According to r2SCAN + SOC, the Co-Ir compound CoIr3 (P4/mmm, no. 123) has a local orbital moment on Co for spin quantisation along the a axis of 0.089 μ_B.
According to r2SCAN + SOC, the Zr-Fe-Ga compound Zr2FeGa3 (P6_3/mmc, no. 194) has a local orbital moment on Zr for spin quantisation along the c axis of -0.002 μ_B, a local orbital moment on Fe for spin quantisation along the c axis of 0.065 μ_B and a local orbital moment on Zr for spin quantisation along the a axis of 0.002 μ_B.
According to r2SCAN + SOC, the Cr-Ni-Rh compound Cr2NiRh6 (Fmmm, no. 69) has a Cr orbital magnetic moment (spin quantization axis along b) of 0.005 μ_B, a local orbital moment on Cr for spin quantisation along the a axis of 0.017 μ_B and a local orbital moment on Ni for spin quantisation along the a axis of 0.040 μ_B.
At the r2SCAN + SOC level, the rubidium manganese selenide RbMnSe2 (I-4m2, no. 119) shows a local orbital moment on Mn for spin quantisation along the c axis of 0.030 μ_B, a local orbital moment on Se for spin quantisation along the c axis of 0.023 μ_B, a local orbital moment on Mn for spin quantisation along the a axis of 0.027 μ_B and a local orbital moment on Se for spin quantisation along the a axis of 0.028 μ_B.
According to r2SCAN + SOC, the rubidium zirconium vanadium fluoride RbZrVF7 (Cmcm, no. 63) has a local orbital moment on V for spin quantisation along the c axis of -0.033 μ_B.
According to r2SCAN + SOC, K3AgMn2Cl8 (P-3m1) has an orbital moment of Mn with magnetisation in the [−0.06 −0.13 1] direction of 0.003 μ_B and a local orbital moment on Mn for spin quantisation along the a axis of 0.005 μ_B.
At the r2SCAN + SOC level, the Fe-Co-Pt compound Fe2Co5Pt5 (C2/m, no. 12) shows an orbital moment of Fe with magnetisation in the [0.26 0 1] direction of 0.069 μ_B and an orbital moment of Fe with magnetisation in the [1 0 0.05] direction of 0.060 μ_B.
According to r2SCAN + SOC, the Sc-Ti-Co-Rh compound ScTiCoRh (P4mm, no. 99) has a local orbital moment on Sc for spin quantisation along the a axis of -0.005 μ_B and a local orbital moment on Ti for spin quantisation along the a axis of -0.011 μ_B.
At the r2SCAN + SOC level, the V-Rh-Zn compound VRh2Zn (Pmmm, no. 47) shows a local orbital moment on V for spin quantisation along the c axis of 0.016 μ_B and a local orbital moment on V for spin quantisation along the a axis of 0.002 μ_B.
According to r2SCAN + SOC, the Sc-Zr-Co compound Sc4ZrCo5 (P4/mmm, no. 123) has a local orbital moment on Zr for spin quantisation along the c axis of -0.015 μ_B and a local orbital moment on Zr for spin quantisation along the a axis of -0.013 μ_B.
At the r2SCAN + SOC level, the Rh-Pt compound RhPt5 (C2/m, no. 12) shows an orbital moment of Rh with magnetisation in the [0.13 0 1] direction of 0.038 μ_B and a Rh orbital magnetic moment (spin quantization axis along b) of -0.002 μ_B.
At the r2SCAN + SOC level, the Mn-Ni-Ga compound MnNi4Ga3 (R-3m, no. 166) shows a local orbital moment on Mn for spin quantisation along the c axis of 0.017 μ_B and a local orbital moment on Mn for spin quantisation along the a axis of 0.015 μ_B.